Calculated properties

| Crystal | Symmetry | Functional | Result |
|---|---|---|---|
| LaTmO3 | Pnma | DFT-r2SCAN | rms vibrational amplitude of La in the a direction at 298 K 0.072 angstrom; square root of the b-axis mean-square displacement of La at 298 K 0.084 angstrom; root mean square atomic displacement (La, ∥ c, 298 K) 0.077 angstrom; rms vibrational amplitude of Tm in the a direction at 298 K 0.062 angstrom; square root of the b-axis mean-square displacement of Tm at 298 K 0.064 angstrom; root mean square atomic displacement (Tm, ∥ c, 298 K) 0.063 angstrom |
| hexagonal Sm3WO6(BO3) | P63 | DFT-r2SCAN | root mean square atomic displacement (O, ∥ c, 298 K) 0.084 angstrom; root-mean-square displacement of oxygen perpendicular to the c axis at 298 K 0.085 angstrom |
| orthorhombic Ba2MnTeSe2 | Pnma | r2SCAN+rVV10 | rms vibrational amplitude of Ba in the a direction at 298 K 0.110 angstrom; square root of the b-axis mean-square displacement of Ba at 298 K 0.105 angstrom; root mean square atomic displacement (Ba, ∥ c, 298 K) 0.109 angstrom; rms vibrational amplitude of Mn in the a direction at 298 K 0.108 angstrom; square root of the b-axis mean-square displacement of Mn at 298 K 0.106 angstrom; root mean square atomic displacement (Mn, ∥ c, 298 K) 0.112 angstrom |
| tetragonal CaSiP2 | P41212 | DFT-r2SCAN | root mean square atomic displacement (Ca, ∥ c, 298 K) 0.101 angstrom; root-mean-square displacement of calcium perpendicular to the c axis at 298 K 0.112 angstrom; root mean square atomic displacement (Si, ∥ c, 298 K) 0.083 angstrom; root-mean-square displacement of silicon perpendicular to the c axis at 298 K 0.083 angstrom; root mean square atomic displacement (P, ∥ c, 298 K) 0.088 angstrom; root-mean-square displacement of phosphorus perpendicular to the c axis at 298 K 0.095 angstrom |
| monoclinic CuSc2B4O10 | P21/c | DFT-r2SCAN | rms vibrational amplitude of Cu in the a direction at 298 K 0.057 angstrom; square root of the b-axis mean-square displacement of Cu at 298 K 0.083 angstrom; root mean square atomic displacement (Cu, ∥ c, 298 K) 0.055 angstrom; rms vibrational amplitude of Sc in the a direction at 298 K 0.067 angstrom; square root of the b-axis mean-square displacement of Sc at 298 K 0.064 angstrom; root mean square atomic displacement (Sc, ∥ c, 298 K) 0.059 angstrom |
| tetragonal BaMgPF | P4/nmm | DFT-r2SCAN | root mean square atomic displacement (F, ∥ c, 298 K) 0.114 angstrom; root-mean-square displacement of fluorine perpendicular to the c axis at 298 K 0.109 angstrom |
| tetragonal TiTaVO6 | P42nm | r2SCAN+U | root mean square atomic displacement (O, ∥ c, 298 K) 0.074 angstrom; root-mean-square displacement of oxygen perpendicular to the c axis at 298 K 0.078 angstrom |
| tetragonal Zr2RuPtBi2 | I-42d | DFT-r2SCAN | root mean square atomic displacement (Bi, ∥ c, 298 K) 0.069 angstrom; root-mean-square displacement of bismuth perpendicular to the c axis at 298 K 0.069 angstrom |
| tetragonal Ba2Cu3O4F2 | I4/mmm | DFT-r2SCAN | root mean square atomic displacement (F, ∥ c, 298 K) 0.148 angstrom; root-mean-square displacement of fluorine perpendicular to the c axis at 298 K 0.147 angstrom |
| Li3RhH4 | Cmcm | DFT-r2SCAN | rms vibrational amplitude of Li in the a direction at 298 K 0.125 angstrom; square root of the b-axis mean-square displacement of Li at 298 K 0.152 angstrom; root mean square atomic displacement (Li, ∥ c, 298 K) 0.149 angstrom; rms vibrational amplitude of Rh in the a direction at 298 K 0.098 angstrom; square root of the b-axis mean-square displacement of Rh at 298 K 0.088 angstrom; root mean square atomic displacement (Rh, ∥ c, 298 K) 0.092 angstrom |
| monoclinic CaGeO3 | C2/c | DFT-r2SCAN | rms vibrational amplitude of Ca in the a direction at 298 K 0.095 angstrom; square root of the b-axis mean-square displacement of Ca at 298 K 0.087 angstrom; root mean square atomic displacement (Ca, ∥ c, 298 K) 0.083 angstrom; rms vibrational amplitude of Ge in the a direction at 298 K 0.068 angstrom; square root of the b-axis mean-square displacement of Ge at 298 K 0.079 angstrom; root mean square atomic displacement (Ge, ∥ c, 298 K) 0.071 angstrom |
| monoclinic Ba2BiCmO6 | P21/c | DFT-r2SCAN | rms vibrational amplitude of Ba in the a direction at 298 K 0.091 angstrom; square root of the b-axis mean-square displacement of Ba at 298 K 0.104 angstrom; root mean square atomic displacement (Ba, ∥ c, 298 K) 0.093 angstrom; rms vibrational amplitude of Bi in the a direction at 298 K 0.058 angstrom; square root of the b-axis mean-square displacement of Bi at 298 K 0.059 angstrom; root mean square atomic displacement (Bi, ∥ c, 298 K) 0.058 angstrom |
| orthorhombic Rb2MgTe2 | Ibam | r2SCAN+rVV10 | rms vibrational amplitude of Te in the a direction at 298 K 0.170 angstrom; square root of the b-axis mean-square displacement of Te at 298 K 0.159 angstrom; root mean square atomic displacement (Te, ∥ c, 298 K) 0.141 angstrom |
| orthorhombic BaIn2Se2S2 | Cccm | r2SCAN+rVV10 | rms vibrational amplitude of Ba in the a direction at 298 K 0.134 angstrom; square root of the b-axis mean-square displacement of Ba at 298 K 0.108 angstrom; root mean square atomic displacement (Ba, ∥ c, 298 K) 0.112 angstrom; rms vibrational amplitude of In in the a direction at 298 K 0.093 angstrom; square root of the b-axis mean-square displacement of In at 298 K 0.134 angstrom; root mean square atomic displacement (In, ∥ c, 298 K) 0.132 angstrom |
| monoclinic Mg2HfO4 | C2/m | DFT-r2SCAN | rms vibrational amplitude of Mg in the a direction at 298 K 0.071 angstrom; square root of the b-axis mean-square displacement of Mg at 298 K 0.070 angstrom; root mean square atomic displacement (Mg, ∥ c, 298 K) 0.075 angstrom; rms vibrational amplitude of Hf in the a direction at 298 K 0.072 angstrom; square root of the b-axis mean-square displacement of Hf at 298 K 0.059 angstrom; root mean square atomic displacement (Hf, ∥ c, 298 K) 0.063 angstrom |
| SrCaZnN2 | I4mm | DFT-r2SCAN | root mean square atomic displacement (Sr, ∥ c, 298 K) 0.084 angstrom; root-mean-square displacement of strontium perpendicular to the c axis at 298 K 0.077 angstrom; root mean square atomic displacement (Ca, ∥ c, 298 K) 0.082 angstrom; root-mean-square displacement of calcium perpendicular to the c axis at 298 K 0.098 angstrom; root mean square atomic displacement (Zn, ∥ c, 298 K) 0.075 angstrom; root-mean-square displacement of zinc perpendicular to the c axis at 298 K 0.094 angstrom |
| monoclinic CuPtTeO6 | C2/c | DFT-r2SCAN | rms vibrational amplitude of Cu in the a direction at 298 K 0.092 angstrom; square root of the b-axis mean-square displacement of Cu at 298 K 0.069 angstrom; root mean square atomic displacement (Cu, ∥ c, 298 K) 0.092 angstrom; rms vibrational amplitude of Pt in the a direction at 298 K 0.053 angstrom; square root of the b-axis mean-square displacement of Pt at 298 K 0.054 angstrom; root mean square atomic displacement (Pt, ∥ c, 298 K) 0.069 angstrom |
| rhombohedral BiFeIn2O6 | R3 | r2SCAN+U | root mean square atomic displacement (Bi, ∥ c, 298 K) 0.080 angstrom; root-mean-square displacement of bismuth perpendicular to the c axis at 298 K 0.076 angstrom; root mean square atomic displacement (Fe, ∥ c, 298 K) 0.077 angstrom; root-mean-square displacement of iron perpendicular to the c axis at 298 K 0.069 angstrom; root mean square atomic displacement (In, ∥ c, 298 K) 0.074 angstrom; root-mean-square displacement of indium perpendicular to the c axis at 298 K 0.068 angstrom |
| orthorhombic Ca3Al2Si2 | Immm | DFT-r2SCAN | rms vibrational amplitude of Si in the a direction at 298 K 0.079 angstrom; square root of the b-axis mean-square displacement of Si at 298 K 0.110 angstrom; root mean square atomic displacement (Si, ∥ c, 298 K) 0.094 angstrom |
| LuVO3 | Pnma | r2SCAN+U | rms vibrational amplitude of Lu in the a direction at 298 K 0.058 angstrom; square root of the b-axis mean-square displacement of Lu at 298 K 0.071 angstrom; root mean square atomic displacement (Lu, ∥ c, 298 K) 0.066 angstrom; rms vibrational amplitude of V in the a direction at 298 K 0.055 angstrom; square root of the b-axis mean-square displacement of V at 298 K 0.056 angstrom; root mean square atomic displacement (V, ∥ c, 298 K) 0.058 angstrom |
| PtScTaO6 | P42nm | DFT-r2SCAN | root mean square atomic displacement (Pt, ∥ c, 298 K) 0.046 angstrom; root-mean-square displacement of platinum perpendicular to the c axis at 298 K 0.048 angstrom; root mean square atomic displacement (Sc, ∥ c, 298 K) 0.059 angstrom; root-mean-square displacement of scandium perpendicular to the c axis at 298 K 0.071 angstrom; root mean square atomic displacement (Ta, ∥ c, 298 K) 0.051 angstrom; root-mean-square displacement of tantalum perpendicular to the c axis at 298 K 0.058 angstrom |
| monoclinic MgV2O4 | Cm | r2SCAN+U | rms vibrational amplitude of Mg in the a direction at 298 K 0.073 angstrom; square root of the b-axis mean-square displacement of Mg at 298 K 0.073 angstrom; root mean square atomic displacement (Mg, ∥ c, 298 K) 0.068 angstrom; rms vibrational amplitude of V in the a direction at 298 K 0.063 angstrom; square root of the b-axis mean-square displacement of V at 298 K 0.064 angstrom; root mean square atomic displacement (V, ∥ c, 298 K) 0.063 angstrom |
| belovite-type NaSr3Gd(PO4)3F | - | DFT-r2SCAN | root mean square atomic displacement (Na, ∥ c, 298 K) 0.101 angstrom; root-mean-square displacement of sodium perpendicular to the c axis at 298 K 0.135 angstrom; root mean square atomic displacement (Sr, ∥ c, 298 K) 0.082 angstrom; root-mean-square displacement of strontium perpendicular to the c axis at 298 K 0.089 angstrom; root mean square atomic displacement (Gd, ∥ c, 298 K) 0.069 angstrom; root-mean-square displacement of gadolinium perpendicular to the c axis at 298 K 0.072 angstrom |
| LiCaGaF6 | P-31c | DFT-r2SCAN | root mean square atomic displacement (Li, ∥ c, 298 K) 0.140 angstrom; root-mean-square displacement of lithium perpendicular to the c axis at 298 K 0.111 angstrom; root mean square atomic displacement (Ca, ∥ c, 298 K) 0.081 angstrom; root-mean-square displacement of calcium perpendicular to the c axis at 298 K 0.095 angstrom; root mean square atomic displacement (Ga, ∥ c, 298 K) 0.087 angstrom; root-mean-square displacement of gallium perpendicular to the c axis at 298 K 0.080 angstrom |